DFT results

At the PBEsol+DMFT level, MnRhNiAl (F-43m) shows a maximum dynamically screened moment of a d shell in the paramagnetic state of 3.670 μB and a maximum equal-time d-shell moment of 3.811 μB.
At the DFT-r2SCAN level, the (101) surface of Ti4VGa3 (I4/mcm) (11.0 Å film) (remark: doubtful) shows a near-Fermi-level density of states (DOS, window half-width ≈ 0.2 eV) of 0.665 states/eV per atom, a spin polarisation of the electronic states near the Fermi level of 9.22 % and a maximum local spin moment of 1.982 μB.
According to optB86b-vdW, Al_Sc⁰ (site 2 of 2) in YSc₃Al₂N₆ (No. 12) (36-atom cell, μi = μi(pure element)) (remark: doubtful: it includes the strain energy of another functional's geometry) has a formation energy E_f of 2.0 eV.
At the DFT-r2SCAN level, a (11-20) slab of Co₄PdNi (No. 156) (7.6 Å thin film) shows a workfunction of 4.5 eV.
At the DFT-r2SCAN level, V_Te⁰ (site 2 of 6) in Cd₂HgZn₃Te₆ (No. 6) (24-atom supercell) shows a theoretical largest spacing between adjacent energy levels near the Fermi level of 1.266 eV and a theoretical E_gap (HOMO-LUMO) of 1.266 eV.
According to TM, a (100) slab of zinc metatitanate (ZnTiO₃) (No. 2) (9.9 Å thin film) has an ionization potential of 6.4 eV.
At the r2SCAN+D3(BJ) level, Al₄P₂AsSb (No. 38) shows a theoretical largest spacing between adjacent energy levels near the Fermi level of 0.769 eV and a theoretical E_gap (HOMO-LUMO) of 0.769 eV.
At the DFT-HSE06 level, a (010) slab of PtAuAg₂ (No. 12) (5.6 Å thin film) shows a near-Fermi-level density of states (DOS, window half-width ≈ 0.2 eV) of 0.201 states/eV per atom.